InGaZnO4 [P2/m], Al on Ga's site, Ga and Zn ordered in rows, charge 0, Cs symmetry by PBEsol at r2SCAN's lattice -> mean distance from Al to 3 O neighbours (for the defect's Al) 1.827 Å
low quartz (SiO2), Al_{Si}–Al_{Si} center, charge state -1, C1 symmetry by RPBE at r2SCAN's lattice -> mean distance from Al to 3 O neighbours (for the defect's Al) 1.735 Å